Within r²SCAN, SrCaCdO2Cl2 (space group Cm) is found to have an electron effective mass of 0.48 electron masses.
InF3 (space group Pnma) was studied in r²SCAN, where its electron effective mass equals 0.40 electron masses.
CuGa2AsSe2 (space group Cmc21) was studied in r²SCAN, where its electron effective mass equals 0.08 electron masses.
Within r²SCAN, Li2DyTmSe4 (space group P2/m) is found to have an electron effective mass of 0.47 electron masses.
Within r2SCAN+U, BiNiCrO5 (space group P-1) is found to have an electron effective mass of 2.80 electron masses.
Within r²SCAN, Co3(C4O4)2(OH)2 (space group C2/m) is found to have an electron effective mass of 12.00 electron masses.
NiIn(BO3)2 (space group P-1) was studied in r2SCAN+U, where its electron effective mass equals 2.20 electron masses.
Within r²SCAN, Ag2Sc2GeO6 (space group C2/m) is found to have an electron effective mass of 0.64 electron masses.
Sr2N2S (space group C2/c) was studied in r²SCAN, where its electron effective mass equals 1.30 electron masses.
K3BSe3 (space group C2/c) was studied in r2SCAN+rVV10, where its electron effective mass equals 1.90 electron masses.
Within r2SCAN+rVV10, HAsTeO5 (space group P21/c) is found to have an electron effective mass of 0.92 electron masses.
Within r2SCAN+U, Ba2MnNbO6 (space group Pnma) is found to have an electron effective mass of 0.96 electron masses.